Simulation summary

CaP in P-6m2, hexagonal by r2SCAN + SOC -> spin splitting of the valence band 0.00 meV, CB spin splitting 0.00 meV
LaSe2F in C2/m, monoclinic by r2SCAN + SOC -> spin splitting of the valence band 0.00 meV, linear-in-k valence-band spin-splitting parameter 0.00 eV Å, CB spin splitting 0.00 meV, spin-splitting coefficient αCB 0.00 eV Å
α-Na2PtO3 by r2SCAN + SOC -> spin splitting of the valence band 0.00 meV, linear-in-k valence-band spin-splitting parameter 0.00 eV Å, CB spin splitting 0.00 meV, spin-splitting coefficient αCB 0.00 eV Å
SrSiTeO6 in P-31c by r2SCAN + SOC -> spin splitting of the valence band 0.00 meV, linear-in-k valence-band spin-splitting parameter 0.00 eV Å, CB spin splitting 0.00 meV, spin-splitting coefficient αCB 0.00 eV Å
C8H10N16O5 in C2/c by r2SCAN + SOC -> spin splitting of the valence band 0.00 meV, linear-in-k valence-band spin-splitting parameter 0.00 eV Å, CB spin splitting 0.00 meV, spin-splitting coefficient αCB 0.00 eV Å
CaTiTeO6 in P312, trigonal by r2SCAN + SOC -> spin splitting of the valence band 0.00 meV, CB spin splitting 0.00 meV
K2ScGaF6 in Fm-3m, cubic by r2SCAN + SOC -> spin splitting of the valence band 0.00 meV, linear-in-k valence-band spin-splitting parameter 0.00 eV Å, CB spin splitting 0.00 meV, spin-splitting coefficient αCB 0.00 eV Å
NaSnBrF2 in P2_1/m, monoclinic by r2SCAN + SOC -> spin splitting of the valence band 0.00 meV, linear-in-k valence-band spin-splitting parameter 0.00 eV Å, CB spin splitting 0.00 meV, spin-splitting coefficient αCB 0.00 eV Å